{"formula": "VTa2NbC4", "sg": "R-3m", "case": "Mo substituting for Nb, 1 in 4", "xc": "DFT-r2SCAN", "substitution energy E_sub [eV]": 1.43}